Task: estimate the r2SCAN result for Ba2Cu3AgO4 [C2/m, no. 12] (+2% axial strain in the [010] direction).
Answer: ε_s 16.0